PET-OMat-S (machine-learned potential) run on Ti4Ru8SnGe3 (Pm-3m) finished: cell volume per atom = 14.4 Å^3/atom
WC run on LaSn (Pm-3m) finished: formation energy = -0.66 eV per atom
r²SCAN+D3(BJ) run on C6H5NS3 (P21/m), at 1 GPa finished: unit cell dimension a = 7.312 angstrom, lattice parameter b = 6.290 angstrom, c-axis length = 8.474 angstrom, volumetric mass density = 1.734 g/cm³, mean NN distance = 1.281 angstrom, mean first-shell distance ⟨R⟩ for the S site = 1.649 angstrom
vdW-DF2 run on 2H-WS2 (P6_3/mmc) finished: calculated E_g = 0.91 eV; vs measured: band gap = 1.4 eV (2H, bulk, indirect)
PBEsol run on La6SnPb2 (Amm2) finished: formation energy = -0.54 eV per atom
r2SCAN run on Mo2IrAg2Pt3 (Pmm2) finished: cell volume per atom = 15.5 Å^3/atom
mBEEF run on Hf3Nb3Ge2Si (P-62m) finished: cell volume per atom = 17.6 Å^3/atom
EAM (force field) run on TaNi5 (P-62m) finished: softest optical mode frequency at q = 0 (negative if unstable) = 131.7 cm⁻¹
r2SCAN run on NiSiS (Pca21) finished: cell volume per atom = 13.9 Å^3/atom
PBEsol run on Al2TeS (P4/mmm) finished: bulk modulus B = 67 GPa
GW (G0W0@PBE) run on InAlPAs (Pmm2) finished: calculated smallest direct gap = 1.671 eV
PBEsol+DMFT run on Hf5Fe4Cu (P4/mmm) finished: maximum long-time d-shell magnetic moment in the paramagnetic phase = 0.206 μ_B, instantaneous d-shell moment (maximum over sites) = 1.663 μ_B, quasiparticle mass enhancement 1/Z = 1.202
PBEsol run on Pu2Co (P-62m) finished: net spin moment = 3.46 μB per atom
MACE-MPA-0+D3(BJ) (machine-learned potential) run on Sb2STe2 (Cm) finished: formation energy = -0.14 eV per atom
PET-OMat-S (machine-learned potential) run on NbMo3Co3 (P-6m2), -2.25% axial strain in the [11-20] direction finished: strain-induced change in total energy = 7.273 meV/atom, stress along the uniaxial loading direction (positive for tension) = -7.690 GPa
PBEsol run on Na2InGaTe4 (Amm2) finished: cell volume per atom = 35.6 Å^3/atom
MACE-MPA-0 (machine-learned potential) run on TaMn4Au (F-43m) (remark: without LO-TO splitting) finished: highest optical phonon frequency at Γ = 211 cm⁻¹
MACE-MPA-0 (machine-learned potential) run on Pb2SnHg2Te5 (R3m) finished: cell volume per atom = 32.3 Å^3/atom
PBEsol run on Al5Ag (Pmma) (remark: without LO-TO splitting) finished: highest optical phonon frequency at Γ = 327 cm⁻¹
r²SCAN+D3(BJ) run on C10H6S2 (P-1), P = 1 GPa finished: calculated smallest direct gap = 2.469 eV
OFR2 run on γ-PbGe4O9 (remark: doubtful) finished: hole effective mass m_h* harmonically averaged over directions = 3.215 m0
r2SCAN run on MgGeBi2 (P4/mmm) (remark: doubtful) finished: DOS within ~0.2 eV of E_F = 0.468 states/eV per atom, average Fermi velocity = 9.650 10⁵ m/s
vdW-DF-cx run on Ni3Ag2CuSn2 (Pm) (remark: doubtful: it includes the strain energy of another functional's geometry) finished: formation energy = -0.03 eV per atom
r2SCAN run on VNi2Si3 (I-42d) finished: formation energy = -0.35 eV per atom